compound; system; functional; remark; bond length O-H [Å]; bond length O-Hf [Å]; hydrogen-bond length from H to its acceptor (accepted from O) [Å]; hydrogen-bond length from H to its acceptor (donated to O) [Å]; height above the adsorbate-free surface's top heavy atom [Å]
hydroxylated α-cristobalite SiO2(101) (single silanols, 4.9 OH/nm²); "O atom (in C5H7HfO2; bonded to H and Hf; accepting an H bond from O, donating an H bond to O; one of 2 alike) of the adsorbed product of the step O-Hf(C5H5)(NMe2)(OH)* + H2O → O-Hf(C5H5)(OH)2* + HNMe2 (earlier: HfCp(NMe2)3 binds at O-H and loses NMe2 as HNMe2, then H2O replaces the grafted group's NMe2 with OH, releasing HNMe2), coverage 0.61 per nm²"; r²SCAN+rVV10; the product may have lower forms; 0.97; 1.98; 1.84; 2.28; 1.5